{"compound": "ZrTi5Sn2", "space_group": "Pmm2", "method": "BEEF-vdW", "calculated bandgap [eV]": 0.00}
{"compound": "Rh2ScSi", "space_group": "I4/mmm", "method": "optB88-vdW", "calculated bandgap [eV]": 0.00}
{"compound": "beta-Ta2N", "system": "point defect S_N (site 2 of 2), 1 in 9", "method": "optPBE-vdW", "electronic density of states near the Fermi level (within about 0.4 eV) [states/eV per atom]": 0.433}
{"compound": "Ta", "space_group": "Fd-3m", "method": "PBEsol", "electronic density of states near the Fermi level (within about 0.4 eV) [states/eV per atom]": 1.046}